Simulation summary

r²SCAN gives an O atom (bonded to 1 In, 1 Ga and 1 Zn; 3.11 Å from the defect) at interstitial H (charge -1; as H on metal; nearest metals Zn at 1.7 Å, Ga at 1.7 Å, Zn at 2.7 Å, Ga at 3.2 Å and Ga at 3.2 Å) in a-InGaZnO4 (remark: such values missed their lab check; a learned potential made the glass; usually not the lowest form at this charge) a ¹⁷O quadrupole coupling constant (C_Q) of 4.93 MHz and an electric field gradient asymmetry parameter of 0.50. rev-vdW-DF2//r2SCAN+rVV10 gives the reaction Ni(hfac)2* → Ni(hfac)2(g) at the added Ni atom (originally bonded to 3 Ni) on Ni(111) with a single adatom (surface unit cell of 1.30 nm²) (remark: not checked against measurements; a structure isn't fully relaxed; another spin state is close in energy; crowded by its periodic images) a desorption energy of the volatile etch product of 2.31 eV. r²SCAN predicts that an O atom (bonded to 3 In and 1 Zn at 2.00 to 2.40 Å) in amorphous mixed oxide of indium, gallium and zinc in the atomic proportions 2:1:1 (quenched structure 1, no defects) (remark: such values missed their lab check; a learned potential made the glass) has a ¹⁷O quadrupole coupling constant (C_Q) of 3.84 MHz and an electric field gradient asymmetry parameter of 0.26. r2SCAN + T-matrix and Boltzmann transport predicts that Co on Al's site in wurtzite AlN (space group P63mc) (charge -1, 3 unpaired electrons, no free-carrier scattering, averaged over directions) (remark: this method missed its lab check on dopants that give free carriers; the defect's scattering is probably a little low; leaves out scattering by the defect's spin or reorientation) has a defect concentration for a 10% reduction in lattice thermal conductivity at 300 K of 5.2e+18 per cm³ and a defect concentration for a 50% reduction in lattice thermal conductivity at 300 K of 9.4e+19 per cm³. GGA-PBEsol predicts that the band of the Si-H stretch of SiH2 bonded to two Si (2 modes per cell) at the reacting site after the step Si2H6(g) → Si2H5* + H* (at two bonded surface atoms (bare Si and bare Si)) on (110)-oriented silicon with hydrogen surface termination outside the reaction site (1.3 nm² supercell) (remark: not checked against measurements; the product may have lower forms) has an out-of-plane IR intensity per cell of 5.9 km/mol. r²SCAN gives tetragonal Ni4ZrP2 (space group P4_2/mnm, #136) (r2SCAN-optimized geometry) a ⟨vF⟩ of 2.70 ×10⁵ m/s. PBE0-D3(BJ)/SMD//B3LYP-D4 with no outer waters gives the aqueous conversion of [LaF(H2O)8]²⁺ (capped square antiprismatic, singlet) to [LaF(H2O)6]²⁺ (capped trigonal prismatic, singlet) (any H2O consumed or released counted as liquid water) (remark: not checked against measurements) a standard-state Gibbs free energy change (25 °C) of -12.2 kJ mol⁻¹. PBE0-D3(BJ)//ωB97X-D3(BJ) gives the gas-phase dissociative electron attachment e⁻ + SbH2(NEtMe) → SbH(NEtMe) + H⁻ (remark: not checked against measurements) a reaction threshold energy from thermochemistry at 0 K of 1.95 eV. r2SCAN-D4//ωB97X-D3(BJ) predicts that the gas-phase ligand exchange TaI5 + SiH2Cl2 → TaHI4 + SiHCl2I (remark: not checked against measurements) has an enthalpic barrier at 298 K from infinitely separated reactants along the singlet reaction path of 66.3 kJ mol⁻¹. rev-vdW-DF2 with spin-orbit coupling gives a 4-layer stack of MoS2 in AbA BcB CaC AbA stacking (sites lettered from the bottom, anions in capitals, doped by two symmetric gates, carriers at 300 K, atoms held fixed) (remark: not checked against measurements) a proportion of carriers residing in layer 3 from the bottom for a total sheet hole density of 1×10¹³ cm⁻² of 0.46, a proportion of carriers residing in layer 4 from the bottom for a total sheet hole density of 1×10¹³ cm⁻² of 0.21, a proportion of carriers residing in layer 1 from the bottom for a total sheet hole density of 0.3×10¹³ cm⁻² of 0.04, a proportion of carriers residing in layer 2 from the bottom for a total sheet hole density of 0.3×10¹³ cm⁻² of 0.26, a proportion of carriers residing in layer 3 from the bottom for a total sheet hole density of 0.3×10¹³ cm⁻² of 0.49 and a proportion of carriers residing in layer 4 from the bottom for a total sheet hole density of 0.3×10¹³ cm⁻² of 0.20. ωB97X-D3(BJ) predicts that gaseous SiI3 (name: triiodosilyl radical) has an energy of zero-point vibrations of 0.087 eV. r2SCAN on r2SCAN+rVV10 geometries predicts that a surface O atom (bonded to 2 Si, and to Zr of the adsorbate; 1.5 Å below the adsorbate-free surface's top heavy atom; one of 2 alike) beside intact adsorbed ZrCl4 on amorphous SiO2 with 4.1 Si-CH3 per nm² (coverage 0.69 per nm²) (remark: one small patch, and a learned potential made the glass; at best metastable, as a reacted form is lower) has a Bader effective charge of oxygen in the ground state of -1.61 e, a Bader charge of O with the core hole (hole charge included) of -0.93 e and a range of initial-state O 1s core-level shifts among like atoms (max − min) of 0.31 eV. LC-ωPBE-D3(BJ)/SMD//B3LYP-D4 predicts that the aqueous cleavage of the Ge-Ge bond of Ge(GeH3)F2-GeH3 (a cluster model of germanium) by HF (3 further explicit waters, etchant at 1 mol/L, direct path with no adduct) (remark: this method missed its lab check; the change with temperature is unreliable; ωB97M-V's barriers for Ge and SiGe are far above those from measured etch rates) has a log₁₀(k_TST/s⁻¹) per bond (80 °C, [etchant] = 1 M) of -12.6. HSE predicts that one excess H2O in molecular or dissociated (2 OH) form in a-InGaZnO (In/Ga/Zn = 2/1/3) (at a site beside a void where it rests at charge 0 as two hydroxyls, with O bonded to Zn at 2.03 Å, Zn at 2.23 Å, In at 2.27 Å, and O bonded to Ga at 1.89 Å, Zn at 1.99 Å, Zn at 2.20 Å) (remark: a learned potential made the glass; not checked against measurements, and a related check on crystals missed; one site in one model; includes a lasting rearrangement of the glass) has an energy of two hydroxyls relative to the intact molecule of -1.71 eV. r²SCAN gives oxygen vacancy in amorphous Ga–Zn–O (Ga:Zn = 1:5) (simulation cell of 150 atoms, sample ID 5, Fermi level at the conduction band bottom, energies vs. ½O2) (remark: a learned potential made the glass; not checked against measurements) a defect formation energy at the lowest-energy site, q = +2 of 2.74 eV and a defect formation energy at the lowest-energy site, q = 0 of 3.03 eV. RPBE on r2SCAN geometries predicts that solute Ru atoms in hexagonal ZrB2 (zirconium diboride) (space group P6/mmm, #191) (element-rich limits at μi = μi(pure element) or where a vacancy formation energy reaches zero, other compounds neglected) (remark: not checked against measurements; may not be converged with the cell's size; this route is in doubt) has an equilibrium activation energy for diffusion by the interstitial mechanism, relative to its most stable site (Zr-rich limit) of 6.84 eV and an equilibrium activation energy for diffusion by the interstitial mechanism, relative to its most stable site (B-rich limit) of 9.61 eV. HSE predicts that a Mo atom occupying a Zr lattice site (Mo_Zr) in rhombohedral Pb2ZrTiO6 (PZT 50/50) (space group R3m, #160) has a Mo–O nearest-neighbour bond length for charge +2 of 1.77 angstrom, a Mo off-site displacement, q = +2 of 0.05 angstrom, a Mo–O nearest-neighbour bond length for charge +1 of 1.74 angstrom, a Mo off-site displacement, q = +1 of 0.05 angstrom, a Mo–O nearest-neighbour bond length for charge 0 of 1.90 angstrom and a Mo off-site displacement, q = 0 of 0.10 angstrom. optB88-vdW//rev-vdW-DF2 gives SiH3Cl adsorbed on Si-terminated NiSi2(111) precovered with 3.3 (EtCp) per nm² (1.54 nm² cell) (remark: the same calculation in rev-vdW-DF2 missed its lab check on clean surfaces; the layer has a lower arrangement that the search missed; the search may have missed a lower arrangement of the layer; the clean surface's cell may differ in width) a change in E_ads with respect to the pristine surface (positive = less strongly bound) of -0.08 eV. rev-vdW-DF2 gives one P atom filling a single Al vacancy 2.1 Å beneath the Al/Co-terminated (110) facet of CoAl a vertical offset of P above the highest atoms of the clean substrate of -2.15 angstrom, a P off-centering distance of 0.04 angstrom, a nearest-neighbor P–Co distance of 2.23 angstrom, a net charge on phosphorus (Bader partitioning) of -0.39 e and a maximum host-atom displacement of 0.18 angstrom. r2SCAN+rVV10 predicts that the reaction Hf(NMe2)4 → HfC8H24N4(H)* (in which the surface's O-H bond parts, with what it took from the surface in brackets; Hf(NMe2)4 = tetrakis(dimethylamido)hafnium) at a full inhibitor layer of methoxytrimethylsilane (bound by SiMe3(OMe) + H* → SiC3H9* + CH4O; 2.5 per nm²) on a-HfO2 with a surface OH coverage of 6.7 per nm² (1.19 nm² surface unit cell) (remark: an unconfirmed saddle; one patch of a glass that a learned potential made) has a N–H distance of the forming or breaking bond in the activated complex of 1.36 angstrom and an O–H distance of the forming or breaking bond in the activated complex of 1.17 angstrom. rev-vdW-DF2 on r2SCAN+rVV10 geometries gives Al adatom on freestanding h-BN (monolayer) with a four-atom pore, made by removing one N and its three neighbours, with all 6 rim atoms replaced by O (remark: the same calculation in r2SCAN+rVV10 missed its lab check) a binding energy at the most stable site, relative to the free atom (positive = bound) of 0.43 eV, an energy at the penetration transition state, referenced to the free atom of 0.09 eV, an energy relative to an adatom on the pristine sheet at its deepest site of -0.11 eV and an energy of the penetration transition state referenced to the adatom on the pristine sheet of 0.41 eV. r²SCAN gives a Zn atom (neighbours O at 2.02, 2.06, 2.11 and 2.16 Å; H at 1.76 Å; nearest metal In at 2.98 Å; 1.76 Å from the defect) at an O vacancy holding two H (charge +1; as two H on metals; the missing O was bonded to 1 In and 3 Zn; nearest metals Zn at 1.8 Å, Zn at 2.1 Å, In at 2.1 Å, Zn at 2.6 Å and Zn at 3.5 Å) in amorphous mixed oxide of indium, gallium and zinc in the atomic proportions 1:1:2 (remark: a learned potential made the glass; the isotropic part lacks core polarization; this form is never the stable one in HSE06) a ⁶⁷Zn Fermi contact coupling constant of 5.7 MHz, a ⁶⁷Zn hyperfine tensor eigenvalue closest to zero of -2.4 MHz, a principal ⁶⁷Zn hyperfine coupling constant of intermediate magnitude of 3.0 MHz and a ⁶⁷Zn hyperfine coupling Azz (largest-magnitude principal value) of 16.5 MHz. rev-vdW-DF2//r2SCAN+rVV10 gives NH3 adsorbed on a full inhibitor layer of aniline (bound by aniline → C6H6N* + ½ H2; 1.9 per nm²) on clean Ru(0001) (1.57 nm² surface unit cell) (remark: r2SCAN+rVV10 missed its lab check on layers' densities and losses) a molecular E_ads, negative for exothermic adsorption of -0.86 eV. HSE predicts that a F–O defect pair (F_C–O_i) in 4H-silicon carbide (4H polytype, charge 0, spin 1/2, on the quasi-cubic site of C, about Cs symmetry, nucleus: Si with 4 C at 1.88 to 1.89 Å, 2.91 Å from the atom with the most spin, mean of 2 alike) (remark: probably depends on the cell's size; the isotropic part lacks core polarization) has a ²⁹Si isotropic hf coupling (Axx + Ayy + Azz)/3 of -15.7 MHz and a ²⁹Si anisotropic HFCC A_aniso (A∥ = A_iso + 2A_aniso) of -0.20 MHz.